DFT results

crystal & symmetry & system & functional & remark & result & experimental value \\
\hline
monoclinic Mg$_3$S$_2$Se & C2/m & substitutional bromine impurity at the sulfur site, +2% biaxial strain in the (11$\bar{2}$0) plane (cubic {110}), 1 in 8 substituted & LDA & - & energy of substitution 1.50 eV & - \\
trigonal Cr$_2$C (dichromium carbide) & P$\bar{3}$m1 & (10$\bar{1}$0) facet, thickness t = 4.9 Å & GGA-PBE & doubtful: it includes the strain energy of another functional's geometry & surface energy γ 2.96 J/m² & - \\
trigonal Ga$_2$Al$_4$PAs$_5$ & P3m1 & - & r2SCAN+D3(BJ) & doubtful: it includes the strain energy of another functional's geometry & formation energy from the elements -0.57 eV/atom & - \\
orthorhombic In$_4$P$_3$As & Amm2 & - & GGA-PBEsol & - & cell parameter a 4.188 Å; lattice parameter b 8.375 Å; c-axis lattice parameter 11.83 Å; mass density 5.019 g cm⁻³; average nearest-neighbor distance 2.552 Å; mean In–neighbor distance (4 nearest neighbors) 2.564 Å & - \\
rock-salt InN & Fm-3m & - & r²SCAN & - & calculated electronic band gap 0.42 eV & InN (P63mc): band gap = 0.7 eV (approximate) \\
monoclinic In$_3$Ga$_2$AlP$_6$ & Pm & - & HSE06@PBE & - & calculated electronic band gap 1.69 eV & - \\
FeSi-type PtAl & - & substitutional cadmium impurity at the aluminum site, 1 in every 16 substituted & GGA-PBEsol & - & energy of substitution 2.08 eV & - \\
trigonal WSSe & P$\bar{3}$m1 & 2D form, 4 layers thick & vdW-DF-cx & - & ionization energy 4.57 eV & - \\
monoclinic GeSi$_3$ & P2/m & (100) facet, 12.8 Å thick hydrogen-passivated film & GGA-PBE & - & calculated direct band gap 0.994 eV & - \\
β-beryllia & - & (001) facet, thickness t = 6.7 Å & SevenNet-l3i5+D3(BJ) (machine-learned potential) & - & surface energy γ 2.12 J/m² & - \\
hexagonal Ga$_2$TeSe & P6$_3$mc & 2D form, layer number N = 1 & revTPSS & doubtful & ionization energy 5.16 eV & - \\
orthorhombic Nb$_2$Ti$_2$CN$_3$ & Cmmm & neutral missing nitrogen atom (next to 2 Nb and 4 Ti), 32-atom supercell & GGA-PBEsol & - & average outward displacement of the defect's nearest neighbors 0.053 Å; maximum displacement of a host atom from its unrelaxed position 0.069 Å & - \\
trigonal Hf$_2$CN & P$\bar{3}$m1 & - & SevenNet-0 (machine-learned potential) & - & average volume per atom 12.1 Å^3/atom & - \\
orthorhombic AlBN$_2$ & Pmc2$_1$ & - & SCAN & - & harmonic mean of the directional hole effective masses 0.887 mₑ & - \\
tetragonal Mo$_2$Co$_2$Ni & I4/mmm & - & LDA & doubtful: it includes the strain energy of another functional's geometry & formation energy from the elements 0.11 eV/atom & - \\
cubic Ga$_4$AsP$_3$ & P$\bar{4}$3m & - & GGA-PBEsol & - & aggregate shear-wave velocity V$_S$ 3.359 km s⁻¹; θ$_D$ from the mean sound velocity 404.0 K & - \\
monoclinic SnPbSi$_4$C$_5$Ge & Cm & - & r²SCAN & - & mean Sn–neighbor distance (2 nearest neighbors) 2.200 Å; mean Pb–neighbor distance (2 nearest neighbors) 2.240 Å & - \\
Al2NP & R3m & neutral N vacancy, 28-atom cell & r²SCAN & doubtful: the moment doesn't fit the electron count, so bands are partly filled on this k-mesh & net spin magnetisation per cell 1.444 μB; largest atomic spin magnetic moment 0.068 μB & - \\
hexagonal WP (tungsten monophosphide) & P$\bar{6}$m2 & (11$\bar{2}$0) facet, thickness t = 6.4 Å & LDA & - & WF 4.89 eV & - \\
monoclinic YScIn$_2$Al$_2$N$_6$ & Pm & - & GGA-PBEsol & - & average volume per atom 11.2 Å^3/atom & - \\
tetragonal ScIn$_2$AlN$_4$ & P$\bar{4}$2m & - & HSE06+D3(BJ)-ATM & - & calculated widest DOS gap near the Fermi level E$_F$ 2.442 eV; calculated energy of the lowest unoccupied state relative to the highest occupied state 2.442 eV & - \\
Co2NiSi6 & C2/m & neutral Co vacancy, 36-atom cell, from the pure elements & r²SCAN & - & energy of formation 2.61 eV & - \\
orthorhombic TiW$_2$ & Fmmm & (100) facet, thickness t = 9.5 Å & GGA-PBEsol & - & WF 4.14 eV & - \\
hcp Ni & P63/mmc & neutral O interstitial, 36-atom cell & GGA-PBE & - & maximum displacement of a host atom from its unrelaxed position 0.145 Å & - \\
tetragonal Cd$_2$Zn$_3$Te$_5$ & I$\bar{4}$m2 & - & GGA-PBEsol & - & compression modulus 47 GPa & - \\
tetragonal HfZrN$_2$ & I4$_1$/amd & (001) facet, thickness t = 4.6 Å & r²SCAN & - & mean density of states in a window of roughly ±0.2 eV centred on E$_F$ 0.498 states/eV per atom & - \\
orthorhombic HfNb$_2$VO$_8$ & Pmmm & - & r²SCAN & doubtful: it includes the strain energy of another functional's geometry & formation energy from the elements -2.96 eV/atom & - \\
B1 yttrium mononitride & - & - & r2SCAN+SOC & - & calculated electronic band gap 0.56 eV & band gap = 1.5 eV \\
zinc-blende ZnS & - & - & GGA-PBE & - & calculated direct band gap 2.236 eV & band gap = 3.7 eV (zincblende, 300 K) \\
tetragonal zircon bismuth orthovanadate & I4$_1$/amd & neutral missing vanadium atom, 36-atom supercell & PBE+U & - & net spin magnetisation per cell 1 μB; largest atomic spin magnetic moment 0.282 μB & - \\
Ga3PAs2 & Imm2 & (010) surface, 18.0 Å film & LDA & - & ionization energy 5.01 eV & - \\
trigonal Sn$_2$S$_3$Te & P3m1 & neutral missing sulfur atom (site 1 of 3), 24-atom supercell & PBE+D3 & - & mean density of states in a window of roughly ±0.4 eV centred on E$_F$ 0.282 states/eV per atom & - \\